Within r²SCAN+rVV10, C14H12O3 [P-1] is found to have a m_e* of 4.00 m0.